[r²SCAN+rVV10] antimonselite (antimony selenide), point defect Y_Sb, Wyckoff position 4c, coordinated by 6 Se at an average distance of 2.95 Å: nearest-neighbor Y-Se distance (charge state +2) = 2.86 Å, displacement of Y from the lattice site in charge state +2 = 0.71 Å, nearest-neighbor Y-Se distance (charge state 0) = 2.88 Å, displacement of Y from the lattice site in charge state 0 = 0.39 Å, nearest-neighbor Y-Se distance (charge state -2) = 2.85 Å, displacement of Y from the lattice site in charge state -2 = 0.41 Å
[DFT-HSE06] cristobalite-like GeSe2 in I-42d, Y on Ge's site: nearest-neighbor Y-Se distance (charge state +1) = 2.69 Å, displacement of Y from the lattice site in charge state +1 = 1.89 Å, nearest-neighbor Y-Se distance (charge state -1) = 2.70 Å, displacement of Y from the lattice site in charge state -1 = 0.02 Å
[r²SCAN+rVV10] arsenic triselenide in C2/m, point defect Y_As, 4i Wyckoff site, 6 Se neighbours, mean distance 2.68 Å (remark: this charge state isn't settled): nearest-neighbor Y-Se distance (charge state -2) = 2.77 Å, displacement of Y from the lattice site in charge state -2 = 0.19 Å